{"formula": "BaCo4LuO7", "sg": "Cc", "xc": "r2SCAN+U shifted to the HSE06 gap", "long-wavelength refractive index": 2.09, "ion-clamped dielectric constant": 4.36, "n(589 nm)": 2.47, "optical anisotropy Δn in the long-wavelength limit": 0.067, "optical anisotropy Δn (589 nm)": 0.354, "optical absorption edge at 1 μm⁻¹ (direct transitions only) [eV]": 2.10}
{"formula": "γ-lead tetragermanate", "xc": "r2SCAN shifted to the HSE06 gap with spin–orbit coupling", "long-wavelength refractive index": 1.89, "ion-clamped dielectric constant": 3.57, "n(589 nm)": 1.93, "optical anisotropy Δn in the long-wavelength limit": 0.059, "optical anisotropy Δn (589 nm)": 0.064, "Abbe number": 35, "experiment": "PbGe4O9 (otjisumeite): refractive index 1.92 (single crystal, at 589 nm, least principal value)"}
{"formula": "Cl5K2LiMn", "sg": "Cmc21", "xc": "r2SCAN+U+rVV10 shifted to the HSE06 gap", "long-wavelength refractive index": 1.66, "ion-clamped dielectric constant": 2.76, "n(589 nm)": 1.68, "optical anisotropy Δn in the long-wavelength limit": 0.008, "optical anisotropy Δn (589 nm)": 0.008, "Abbe number": 46}
{"formula": "MnO3Rb2", "sg": "Cmcm", "xc": "r2SCAN+U shifted to the HSE06 gap", "long-wavelength refractive index": 1.89, "ion-clamped dielectric constant": 3.56, "n(589 nm)": 1.95, "optical anisotropy Δn in the long-wavelength limit": 0.125, "optical anisotropy Δn (589 nm)": 0.159, "Abbe number": 19}
{"formula": "Cs2Mg2Te3", "sg": "C2/m", "xc": "r2SCAN+rVV10 shifted to the HSE06 gap", "long-wavelength refractive index": 2.15, "ion-clamped dielectric constant": 4.63, "n(589 nm)": 2.28, "optical anisotropy Δn in the long-wavelength limit": 0.014, "optical anisotropy Δn (589 nm)": 0.025, "optical absorption edge at 1 μm⁻¹ (direct transitions only) [eV]": 3.27}
{"formula": "KO8S2Sc", "sg": "C2/m", "xc": "r2SCAN shifted to the HSE06 gap", "long-wavelength refractive index": 1.58, "ion-clamped dielectric constant": 2.49, "n(589 nm)": 1.59, "optical anisotropy Δn in the long-wavelength limit": 0.013, "optical anisotropy Δn (589 nm)": 0.013, "Abbe number": 61, "experiment": "KO8S2Sc (phase not stated): refractive index 1.528 (single crystal, at 589 nm, in the basal plane, crystals regarded as uniaxial positive)"}
{"formula": "O8P2Tl3Y", "sg": "P-3m1", "xc": "r2SCAN shifted to the HSE06 gap", "long-wavelength refractive index": 1.95, "ion-clamped dielectric constant": 3.79, "n(589 nm)": 1.99, "optical anisotropy Δn in the long-wavelength limit": 0.043, "optical anisotropy Δn (589 nm)": 0.052, "Abbe number": 27}
{"formula": "KFeP2O7", "sg": "P21/c", "xc": "r2SCAN+U shifted to the HSE06 gap", "long-wavelength refractive index": 1.67, "ion-clamped dielectric constant": 2.78, "n(589 nm)": 1.70, "optical anisotropy Δn in the long-wavelength limit": 0.031, "optical anisotropy Δn (589 nm)": 0.039, "Abbe number": 28}
{"formula": "C13H13CuKN2O3S", "sg": "P-1", "xc": "r2SCAN+rVV10 shifted to the HSE06 gap", "long-wavelength refractive index": 1.78, "ion-clamped dielectric constant": 3.18, "n(589 nm)": 1.83, "optical anisotropy Δn in the long-wavelength limit": 0.419, "optical anisotropy Δn (589 nm)": 0.477, "Abbe number": 20}
{"formula": "Cl5In2LiV", "sg": "Cmc21", "xc": "r2SCAN+U+rVV10 shifted to the HSE06 gap", "long-wavelength refractive index": 2.07, "ion-clamped dielectric constant": 4.28, "n(589 nm)": 2.21, "optical anisotropy Δn in the long-wavelength limit": 0.103, "optical anisotropy Δn (589 nm)": 0.252, "optical absorption edge at 1 μm⁻¹ (direct transitions only) [eV]": 2.23}
{"formula": "Rb2HoYO4", "sg": "P-3m1", "xc": "r2SCAN shifted to the HSE06 gap", "long-wavelength refractive index": 1.84, "ion-clamped dielectric constant": 3.38, "n(589 nm)": 1.87, "optical anisotropy Δn in the long-wavelength limit": 0.057, "optical anisotropy Δn (589 nm)": 0.060, "Abbe number": 40}
{"formula": "O8Se2Ti3Y3", "sg": "P21/m", "xc": "r2SCAN+U shifted to the HSE06 gap", "long-wavelength refractive index": 2.34, "ion-clamped dielectric constant": 5.48, "n(589 nm)": 2.54, "optical anisotropy Δn in the long-wavelength limit": 0.216, "optical anisotropy Δn (589 nm)": 0.331, "optical absorption edge at 1 μm⁻¹ (direct transitions only) [eV]": 2.13}
{"formula": "CuScSrTe3", "sg": "Cmcm", "xc": "r2SCAN+rVV10 shifted to the HSE06 gap", "long-wavelength refractive index": 3.05, "ion-clamped dielectric constant": 9.30, "n(589 nm)": 3.81, "optical anisotropy Δn in the long-wavelength limit": 0.172, "optical anisotropy Δn (589 nm)": 0.771, "optical absorption edge at 1 μm⁻¹ (direct transitions only) [eV]": 1.25}
{"formula": "BiGeO5Yb", "sg": "Pbca", "xc": "r2SCAN shifted to the HSE06 gap", "long-wavelength refractive index": 1.89, "ion-clamped dielectric constant": 3.56, "n(589 nm)": 1.91, "optical anisotropy Δn in the long-wavelength limit": 0.010, "optical anisotropy Δn (589 nm)": 0.010, "Abbe number": 51}
{"formula": "Cu2CdSiSe2S2", "sg": "C2", "xc": "r2SCAN shifted to the HSE06 gap", "long-wavelength refractive index": 2.62, "ion-clamped dielectric constant": 6.85, "n(589 nm)": 2.89, "optical anisotropy Δn in the long-wavelength limit": 0.054, "optical anisotropy Δn (589 nm)": 0.105, "optical absorption edge at 1 μm⁻¹ (direct transitions only) [eV]": 1.94}
{"formula": "Bi2HoIO4", "sg": "P4/mmm", "xc": "r2SCAN shifted to the HSE06 gap", "long-wavelength refractive index": 2.41, "ion-clamped dielectric constant": 5.82, "n(589 nm)": 2.55, "optical anisotropy Δn in the long-wavelength limit": 0.081, "optical anisotropy Δn (589 nm)": 0.103, "optical absorption edge at 1 μm⁻¹ (direct transitions only) [eV]": 2.73}
{"formula": "MgMn5O8", "sg": "I-4m2", "xc": "r2SCAN+U shifted to the HSE06 gap", "long-wavelength refractive index": 2.09, "ion-clamped dielectric constant": 4.38, "n(589 nm)": 2.18, "optical anisotropy Δn in the long-wavelength limit": 0.310, "optical anisotropy Δn (589 nm)": 0.344, "Abbe number": 13}
{"formula": "Br3Ce2O", "sg": "C2/m", "xc": "r2SCAN+rVV10 shifted to the HSE06 gap", "long-wavelength refractive index": 2.31, "ion-clamped dielectric constant": 5.35, "n(589 nm)": 2.00, "optical anisotropy Δn in the long-wavelength limit": 0.064, "optical anisotropy Δn (589 nm)": 0.482, "optical absorption edge at 1 μm⁻¹ (direct transitions only) [eV]": 1.53}
{"formula": "O7SrTa2Tl2", "sg": "C2/m", "xc": "r2SCAN+rVV10 shifted to the HSE06 gap", "long-wavelength refractive index": 2.24, "ion-clamped dielectric constant": 5.03, "n(589 nm)": 2.32, "optical anisotropy Δn in the long-wavelength limit": 0.095, "optical anisotropy Δn (589 nm)": 0.110, "Abbe number": 22}
{"formula": "NaAlH3BP2O10", "sg": "C2/c", "xc": "r2SCAN shifted to the HSE06 gap", "long-wavelength refractive index": 1.58, "ion-clamped dielectric constant": 2.50, "n(589 nm)": 1.59, "optical anisotropy Δn in the long-wavelength limit": 0.050, "optical anisotropy Δn (589 nm)": 0.051, "Abbe number": 97}
{"formula": "Cl5Na2Np", "sg": "Cmcm", "xc": "r2SCAN+rVV10 shifted to the HSE06 gap", "long-wavelength refractive index": 1.60, "ion-clamped dielectric constant": 2.56, "n(589 nm)": 1.62, "optical anisotropy Δn in the long-wavelength limit": 0.038, "optical anisotropy Δn (589 nm)": 0.040, "Abbe number": 39}
{"formula": "YInTe2", "sg": "P3m1", "xc": "r2SCAN+rVV10 shifted to the HSE06 gap", "long-wavelength refractive index": 2.98, "ion-clamped dielectric constant": 8.87, "n(589 nm)": 3.88, "optical anisotropy Δn in the long-wavelength limit": 0.277, "optical anisotropy Δn (589 nm)": 0.988, "optical absorption edge at 1 μm⁻¹ (direct transitions only) [eV]": 2.11}
{"formula": "LiGe2VO6", "sg": "P21/c", "xc": "r2SCAN+U shifted to the HSE06 gap", "long-wavelength refractive index": 1.83, "ion-clamped dielectric constant": 3.34, "n(589 nm)": 1.86, "optical anisotropy Δn in the long-wavelength limit": 0.058, "optical anisotropy Δn (589 nm)": 0.067, "Abbe number": 40}
{"formula": "InS2Sc", "sg": "R3m", "xc": "r2SCAN shifted to the HSE06 gap", "long-wavelength refractive index": 3.04, "ion-clamped dielectric constant": 9.25, "n(589 nm)": 3.76, "optical anisotropy Δn in the long-wavelength limit": 0.087, "optical anisotropy Δn (589 nm)": 0.063, "optical absorption edge at 1 μm⁻¹ (direct transitions only) [eV]": 2.22}